Calculated properties

Compound, Symmetry, System, Method, Ionization energy [eV], lab value
BiSb₃Te₆, No. 8, "atomically thin sheet, layer count 2", revPBE+D3(BJ), 4.71, -
HgZnSeTe, No. 160, "(112̄0) face, film 6.5 angstroms in thickness", revPBE, 5.20, -
Mg₂CdZnO₄, No. 8, "(010) face, film 8.4 angstroms in thickness", HSE06, 6.68, -
Cd₅HgSe₃Te₃, No. 8, "(010) face, film 6.7 angstroms in thickness", PBEsol, 5.33, -
YScN₂, -, "slab cut parallel to the (110) plane, ~10 Å thick ({100} of the parent cubic lattice), outermost Y replaced by In", PBEsol, 4.29, -
CsRbSnF6, P3m1, "(11-20) surface, 9.3 Å film", revPBE, 7.82, -
PbSnSeTe, No. 160, "(112̄0) face, film 4.4 angstroms in thickness", HSE06@PBE, 4.91, -
LaY3O6, P3m1, "(11-20) surface, 3.7 Å film", r²SCAN, 4.66, -
stishovite (SiO₂), No. 136, "(001) face, film 6.7 angstroms in thickness", PBEsol, 6.85, SiO2 (amorphous): ionisation energy = 9.4 eV
SiPb, No. 186, "(112̄0) face, film 4.4 angstroms in thickness", PBE+D3(BJ), 4.68, -
ScGa₃C₃, No. 187, "(112̄0) face, film 8.6 angstroms in thickness", r²SCAN, 4.01, -
Sb₂Te₃, -, atomically thin sheet, PBE, 5.02, -